[PBE] tetragonal Al2BiLaO6 (P4/mmm): volume per atom = 11 Å^3/atom
[PET-OMat-S (machine-learned potential)] orthorhombic ordered In0.5Al0.5P0.5As0.5 (Pmm2), with the lattice vectors of InGaPAs: lowest Γ-point phonon frequency excluding acoustic modes (imaginary reported as negative) = 79.90 1/cm